crystal & symmetry & system & method & remark & ionization potential [eV] \\
\hline
Zn2WO4 (001) surface & C2/c, No. 15 & d_slab = 6.5 Å & HISS & doubtful: the cells may differ in a second way, such as a distortion that only some of them made, so their differences needn't come from the stated change & 5.62 \\
InGa5TeSe5 & - & neutral Se vacancy (site 1 of 5) in a sheet, 36-atom cell & LDA & - & 5.43 \\
ordered RbCl0.8I0.2 (100) surface & C2/m, No. 12 & d_slab = 13.6 Å & HSE06 & - & 5.00 \\
LiRaFeF6 (11-20) surface & P312, No. 149 & d_slab = 5.3 Å & PBEsol & - & 6.36 \\
GaAl2AsSb2 (100) surface & I-4m2, No. 119 & d_slab = 10.6 Å & PBEsol+D3(BJ) & - & 4.78 \\
CdZn2Se3 & Cc & (010) surface, 12.3 Å film & r2SCAN & - & 5.92 \\
Zn2NI (100) surface & Pnma, No. 62 & d_slab = 9.5 Å & PBEsol & - & 5.70 \\
In2F3 (010) surface & C2/m, No. 12 & d_slab = 8.6 Å & r2SCAN & - & 5.19 \\
CaGeO3 (calcium metagermanate) & C2/c, No. 15 & (001) facet, d_slab = 5.4 Å & HSE06 & - & 6.94 \\
BiSe2 & C2/m & sheet, 3 layers & rVV10 & - & 5.00 \\
BaAgP (11-20) surface & P63/mmc, No. 194 & d_slab = 6.6 Å & PBEsol & - & 3.56 \\
KAg2SbSe4 (100) surface & I-42m, No. 121 & d_slab = 10.5 Å & HSE06 & - & 5.58 \\
CsHgBiF6 & P312 & (11-20) surface, 6.2 Å film & HSE12+SOC & - & 8.50 \\
CaAg2SnS4 & I-42m & (100) surface, 9.2 Å film & PBEsol & - & 5.51 \\
NaTaN2 (110) surface & I-42d, No. 122 & d_slab = 7.5 Å & HSE06 & - & 4.38 \\
In3Ga2PAs4 (010) surface & Cm, No. 8 & d_slab = 6.2 Å & r2SCAN+rVV10 & - & 5.27 \\
RhSbS3 & - & atomically thin sheet & HISS & - & 5.91 \\
Cs2Ga2As2O (110) surface & C2/m, No. 12 & d_slab = 11.4 Å & HISS+SOC & - & 3.45 \\
Gd2SCl4 & C2/c & (001) surface, 3.4 Å film & HISS & - & 6.74 \\
Y2S2Se (100) surface & Immm, No. 71 & d_slab = 12.0 Å & HSEsol & - & 5.31 \\
Ga2AlP3 (010) surface & Cc, No. 9 & d_slab = 11.6 Å & PBEsol & - & 5.44 \\
WMoS3Se & - & atomically thin sheet & r2SCAN+SOC & doubtful & 5.93 \\
Rb2CdO2 (010) surface & Pbcn, No. 60 & d_slab = 9.5 Å & HSEsol & - & 3.69 \\
SrGaSb (010) surface & Pnma, No. 62 & d_slab = 9.7 Å & r2SCAN & - & 3.63 \\